amorphous InGaZnO4, O atom (bonded to 1 In, 1 Ga and 1 Zn; 3.98 Å from the defect) at an O vacancy holding one H (charge -1; as H on metal; the missing O was bonded to 2 In and 1 Zn; nearest metals In at 2.0 Å, In at 2.1 Å, Zn at 2.4 Å, Ga at 2.8 Å and Ga at 2.9 Å) by r2SCAN (remark: not checked against measurements; a learned potential made the glass; metals trap two of the electrons, and in HSE06 such forms are almost never as stable as charge +1; without the cell's charged background, about 0.2 eV higher per unit of positive charge; with the core hole its sign may differ) -> initial-state contribution to the O 1s binding energy shift from the average over O atoms in the defect-free film -0.86 eV, initial-state chemical shift of the O 1s XPS binding energy from the same atom's defect-free value 0.03 eV
non-crystalline In–Ga–Zn oxide with [In]:[Ga]:[Zn] = 1:1:2, O atom (bonded to 2 In and 3 Zn; to 2 In and 2 Zn without the defect; 3.08 Å from the defect) at an O vacancy holding one H (charge +1; as H on metal; the missing O was bonded to 1 In and 2 Zn; nearest metals Zn at 1.8 Å, In at 2.0 Å, Zn at 2.8 Å, Zn at 2.9 Å and Zn at 3.0 Å) by r2SCAN (remark: not checked against measurements; a learned potential made the glass; without the cell's charged background, about 0.2 eV higher per unit of positive charge; with the core hole its sign may differ) -> initial-state contribution to the O 1s binding energy shift from the average over O atoms in the defect-free film 0.29 eV, initial-state chemical shift of the O 1s XPS binding energy from the same atom's defect-free value 0.28 eV